Calculated properties

compound & symmetry & functional & result \\
\hline
ordered Ca₅Ge₂.₂₅Si₀.₇₅O₁₁ & P1 & r2SCAN meta-GGA & occupation n_4s per Ge atom 0.5; centroid of the occupied Ge 4s PDOS (E_VBM = 0) -6.30 eV; occupation n_4p per Ge atom 1.0; centroid of the occupied Ge 4p PDOS (E_VBM = 0) -3.41 eV; occupation n_3p per Si atom 0.9; centroid of the occupied Si 3p PDOS (E_VBM = 0) -3.81 eV \\
K₂Pt(CN)₆ (potassium hexacyanoplatinate(IV)) & P3̄1m & r2SCAN meta-GGA & occupation n_2p per N atom 3.6; centroid of the occupied N 2p PDOS (E_VBM = 0) -0.95 eV \\
Ca₂AuAs & Fm3̄m & r2SCAN meta-GGA & occupation n_5d per Au atom 9.9; centroid of the occupied Au 5d PDOS (E_VBM = 0) -4.67 eV; occupation n_4s per As atom 1.8; centroid of the occupied As 4s PDOS (E_VBM = 0) -10.62 eV; occupation n_4p per As atom 4.7; centroid of the occupied As 4p PDOS (E_VBM = 0) -2.39 eV \\
FeAuZn₆ & P4/mmm & r2SCAN meta-GGA & occupation n_3d per Fe atom 7.0; band center ε_3d − EF of occupied Fe states -2.63 eV; occupation n_5d per Au atom 9.8; band center ε_5d − EF of occupied Au states -5.66 eV; occupation n_3d per Zn atom 10; band center ε_3d − EF of occupied Zn states -7.99 eV \\
La₂Pt₃GaGe₄ & P4̄m2 & r2SCAN meta-GGA & occupation n_5d per La atom 2.1; band center ε_5d − EF of occupied La states -2.81 eV; occupation n_4f per La atom 0.2; band center ε_4f − EF of occupied La states -1.94 eV; occupation n_5d per Pt atom 8.9; band center ε_5d − EF of occupied Pt states -3.92 eV \\
Nb₄Ir₅In & P4/mmm & r2SCAN meta-GGA & occupation n_4d per Nb atom 4.1; band center ε_4d − EF of occupied Nb states -2.79 eV; occupation n_5d per Ir atom 7.9; band center ε_5d − EF of occupied Ir states -3.15 eV; occupation n_5s per In atom 1.0; band center ε_5s − EF of occupied In states -7.10 eV \\
Sc₄Mo₂Zn₃C₃ & C2/c & r2SCAN meta-GGA & occupation n_2p per C atom 3.3; band center ε_2p − EF of occupied C states -3.47 eV \\
La4SnBi2 & I-42d & r²SCAN+rVV10 & occupation n_5d per La atom 2.1; band center ε_5d − EF of occupied La states -1.93 eV; occupation n_4f per La atom 0.1; band center ε_4f − EF of occupied La states -1.50 eV; occupation n_5s per Sn atom 1.3; band center ε_5s − EF of occupied Sn states -7.05 eV \\
C10H17N3O5 & P-1 & r²SCAN+rVV10 & occupation n_2p per N atom 3.9; centroid of the occupied N 2p PDOS (E_VBM = 0) -5.78 eV \\
LiRhTiO₄ & Imma & r2SCAN meta-GGA & occupation n_4d per Rh atom 7.3; centroid of the occupied Rh 4d PDOS (E_VBM = 0) -2.60 eV; occupation n_3d per Ti atom 1.9; centroid of the occupied Ti 3d PDOS (E_VBM = 0) -5.03 eV; occupation n_2p per O atom 4.9; centroid of the occupied O 2p PDOS (E_VBM = 0) -4.38 eV \\
YZrCu & Cmcm & r2SCAN meta-GGA & occupation n_4d per Y atom 2.2; band center ε_4d − EF of occupied Y states -1.88 eV; occupation n_4d per Zr atom 3.2; band center ε_4d − EF of occupied Zr states -1.55 eV; occupation n_3d per Cu atom 9.7; band center ε_3d − EF of occupied Cu states -3.39 eV \\
K₂CrSnBr₆ & P2₁/c & r²SCAN+U+rVV10 & occupation n_5p per Sn atom 1.5; occupation n_4p per Br atom 5.5; centroid of the occupied Br 4p PDOS (E_VBM = 0) -3.39 eV \\
Pd₇Bi & Fm3̄m & r2SCAN meta-GGA & occupation n_4d per Pd atom 9.3; band center ε_4d − EF of occupied Pd states -2.43 eV; occupation n_6s per Bi atom 1.7; band center ε_6s − EF of occupied Bi states -11.42 eV; occupation n_6p per Bi atom 2.8; band center ε_6p − EF of occupied Bi states -4.82 eV \\
Sc₁₁Zn₄In₉ & Cmmm & r2SCAN meta-GGA & occupation n_3d per Sc atom 2.0; band center ε_3d − EF of occupied Sc states -1.57 eV; occupation n_3d per Zn atom 9.9; band center ε_3d − EF of occupied Zn states -7.55 eV; occupation n_5s per In atom 1.2; band center ε_5s − EF of occupied In states -6.07 eV \\
Ca2Pd5Au4 & Fmmm & r2SCAN meta-GGA & occupation n_4d per Pd atom 9.5; band center ε_4d − EF of occupied Pd states -2.21 eV; occupation n_5d per Au atom 9.8; band center ε_5d − EF of occupied Au states -4.25 eV \\
Sc₈C₃S₄F & R3̄m & r2SCAN meta-GGA & occupation n_3d per Sc atom 1.7; band center ε_3d − EF of occupied Sc states -3.18 eV; occupation n_2p per C atom 3.5; band center ε_2p − EF of occupied C states -2.61 eV; occupation n_3p per S atom 4.8; band center ε_3p − EF of occupied S states -5.03 eV \\